compound; symmetry; theory; formation energy [eV/atom]
Dy2CI2; P-3m1; PBE; -0.98